Calculated properties

rev-vdW-DF2 run on SiH3OH surface species on a Mo5Si3(110) slab with silicon termination (remark: this method missed its lab check) finished: E_ads (negative if bound) = -1.36 eV, formation energy referenced to gas-phase H2O, SiH4 and H2 = -2.00 eV